formula  symmetry  method  modulus of elasticity in shear [GPa]  E [GPa]
MoO3  #43  r²SCAN  22  54
GaSe4ThTl  #125  r²SCAN  17  44
Ge5Sb2Te5  P3m1  r²SCAN  22  52
B3Ni4  #20  r²SCAN  116  304
Cs4F24K4Rb6Si4Te3  #166  r²SCAN  7  17
Pt8Rh15Sn5  #166  r²SCAN  95  252
Ac2AgO2P  #160  r²SCAN  40  104
SbTe2  #12  r²SCAN+rVV10  8  20